Calculated properties

Within GW (G₀W₀@r²SCAN), rock-salt MgTe (at 1 GPa) is found to have a calculated band gap Eg of 1.53 eV. In the lab, MgTe (phase not stated) at ambient pressure shows a band gap of 3.6 eV.